Calculated properties

the bcc W(110) / 45.8 O atoms per nm² / bcc W(110) junction, listed from the bottom up, close-packed rows parallel; DFT-r2SCAN (remark: an idealized interface; a lower structure may exist); average QTAIM (Bader) charge of the interlayer O atoms: -1.06 e; nearest-neighbour O–W spacing (minimum): 1.67 Å